Within DD-PBE0 on HSE06 geometries, magnesium substituting for gallium adjacent to beryllium substituting for gallium in gallium mononitride (charge -1, spin 1/2, about C1 symmetry, nucleus: Ga with 4 N at 1.94 to 1.96 Å, 3.43 Å from the atom with the most spin) (remark: the isotropic part lacks core polarization) is found to have an isotropic ⁶⁹Ga hyperfine coupling a of -21.7 MHz and an axial ⁶⁹Ga hyperfine coupling b (A∥ = a + 2b) of 0.58 MHz. Zn on Ga's site next to interstitial Li in β-Ga2O3 (C2/m) (charge +1, spin 1/2, on the Ga site with 4 O at a mean 1.84 Å, about C1 symmetry, nucleus: Ga with 6 O at 1.92 to 2.08 Å, 2.01 Å from the atom with the most spin) was studied in PBEsol on HSE06 geometries (remark: the isotropic part lacks core polarization), where its isotropic ⁶⁹Ga hyperfine coupling a equals -42.1 MHz and its axial ⁶⁹Ga hyperfine coupling b (A∥ = a + 2b) equals -0.16 MHz. Within PBEsol on HSE06 geometries, magnesium substituting for gallium adjacent to magnesium substituting for gallium in gallium monophosphide (charge -1, spin 1/2, about C2v symmetry, nucleus: Ga with 4 P at 2.35 to 2.37 Å, 5.97 Å from the atom with the most spin, mean of 2 alike) (remark: probably depends on the cell's size; rough, as it's sensitive to the k-mesh; the isotropic part lacks core polarization) is found to have an isotropic ⁶⁹Ga hyperfine coupling a of -4.71 MHz and an axial ⁶⁹Ga hyperfine coupling b (A∥ = a + 2b) of 3.53 MHz. W on Ga's site in zinc-blende GaAs (F-43m) (charge 0, spin 1/2, about D2d symmetry, nucleus: Ga with 4 As at 2.45 to 2.47 Å, 4.02 Å from the atom with the most spin, mean of 4 alike) was studied in HSE06 (remark: the ground state is unsure; the isotropic part lacks core polarization), where its isotropic ⁶⁹Ga hyperfine coupling a equals 132 MHz and its axial ⁶⁹Ga hyperfine coupling b (A∥ = a + 2b) equals 6.25 MHz.